{"compound": "VWSi4", "space_group": "C2/m", "method": "DFT (PBEsol)", "density of electronic states g(E) within roughly 0.2 eV on either side of the Fermi level [states/eV per atom]": 0.326}
{"compound": "TaCrN2", "space_group": "P4/mmm", "method": "DFT (PBEsol)", "density of electronic states g(E) within roughly 0.2 eV on either side of the Fermi level [states/eV per atom]": 0.437, "spin polarization around the Fermi energy [%]": 6.95, "largest local spin magnetic moment μ_spin [Bohr magnetons]": 2.127}
{"compound": "WPCl", "space_group": "P-6m2", "method": "r²SCAN+rVV10", "density of electronic states g(E) within roughly 0.2 eV on either side of the Fermi level [states/eV per atom]": 0.589}
{"compound": "1T-tantalum disulfide", "space_group": "P-3m1", "method": "PBE+D3(BJ)", "density of electronic states g(E) within roughly 0.2 eV on either side of the Fermi level [states/eV per atom]": 0.473, "mean Fermi speed [10⁵ m/s]": 5.499}